* C54 RuAl2, ε_biax = -1% in the (001) plane: N12-SX average volume per atom 13 Å^3/atom
* Al1 In1 (space group C2/m): HISS+SOC (remark: doubtful: it relaxed to a cell whose proportions differ from the given one's by over 8%) average volume per atom 21 Å^3/atom
* CuAu-type InGaP2, superlattice with a 1 + 1 repeat: r²SCAN (remark: doubtful) mean κ_lat (T = 300 K) 60.48 W/m-K, average lattice thermal conductivity of the isotopically pure crystal at 300 K 62.67 W/m-K
* S2 Se1 Zn3 (space group R3m): PBEsol on HSE06 bands with spin–orbit coupling in-plane (ab) hole mobility at 300 K 73.80 cm2/V·s, hole mobility along the c axis at 300 K 5.961 cm2/V·s, average hole mobility in the strained plane at 300 K 73.80 cm2/V·s, hole mobility μ_h normal to the plane of strain at 300 K 5.961 cm2/V·s